Simulation summary

| Formula | Theory | Remark | Result |
|---|---|---|---|
| Si₀.₅₅Li₀.₃₃Y₀.₁₂O₁.₄₄₅ glass | r2SCAN+rVV10 | a learned potential made the glass | Cahill minimum lattice thermal conductivity at room temperature 1.1 W/mK; Cahill–Pohl κ_min in the high-temperature limit 1.2 W/mK; longitudinal speed of sound 5.52 km/s; transverse sound velocity 3.20 km/s |
| Sn₀.₆₃Zn₀.₃₂Zr₀.₀₅O₁.₆₈ glass | r2SCAN | a learned potential made the glass | low-frequency dielectric constant 14.133 |
| Ge₄₇Sb₉Se₂₉Te₁₅ glass | r2SCAN+rVV10 | a learned potential made the glass | Born effective charge averaged over Ge atoms 1.70 e; Born effective charge averaged over Sb atoms 1.65 e; Born effective charge averaged over Se atoms -2.23 e; Born effective charge averaged over Te atoms -1.98 e |
| Hf₀.₅₉Si₀.₄₁O₂ glass | r2SCAN+rVV10 | a learned potential made the glass; this method failed its lab check; its conductivities tend to be low | Allen–Feldman κ at 100 K 0.326 W/mK; Allen–Feldman κ at 150 K 0.438 W/mK; Allen–Feldman κ at 200 K 0.520 W/mK; Allen–Feldman κ at 250 K 0.582 W/mK; Allen–Feldman κ at 400 K 0.690 W/mK; Allen–Feldman κ at 500 K 0.728 W/mK |
| Se₈₈Si₁₂ glass | r2SCAN+rVV10 | a learned potential made the glass | mass density 3.90 g/cm^3 |
| amorphous Zr67Ta15Si10Cu8 | r2SCAN | a learned potential made the glass | mass density 7.723 g/cm^3; average atomic coordination 12.227; average nearest-neighbor bond length 3.087 Å; formation energy -0.080 eV per atom |
| amorphous Zr oxynitride with 50% N | r2SCAN+rVV10 | a learned potential made the glass; this method failed its lab check; its conductivities tend to be low | Allen–Feldman κ at 600 K 1.16 W/mK |
| In₀.₃₆Al₀.₂₆Ga₀.₂₄Sn₀.₁₄O₁.₅₇ glass | r2SCAN+rVV10 | a learned potential made the glass; this method failed its lab check; its conductivities tend to be low | Allen–Feldman κ at 600 K 0.956 W/mK |